We ran HSE on AgCuZnSiTe$_4$ in No. 82 and found that its theoretical band-gap energy is 1.45 eV.
When Nb3Co2Cu in P-3m1 is calculated with HISS, the electronic DOS in a window of about ±0.2 eV centered on the Fermi energy is 0.490 states/eV per atom.
We ran r²SCAN on Li$_2$CaMgBr$_4$Cl$_2$ in No. 1 and found that its formation energy from the elements is -2.08 eV/atom.
We ran MACE-MPA-0 (machine-learned potential) on Ti$_2$CSn in No. 166 and found that its formation energy from the elements is -0.73 eV/atom.